DFT results

* 3C-SiC(001)-2×1 with H on all other surface sites, reaction NH2* → NH* + H* (decomposition of an adsorbed fragment; the group's H moves to a surface Si atom that is bonded to its site) at the two atoms of one dimer (Si-NH2 and bare Si), 1.52 nm² supercell: r²SCAN+rVV10 (remark: the reference surface relaxed to a lower form) R(H-Si) in the transition-state geometry, new bond 1.70 Å, transition-state interatomic distance of the N–H bond broken in the reaction 1.55 Å, lower bound on the imaginary frequency of the transition state 1339 cm-1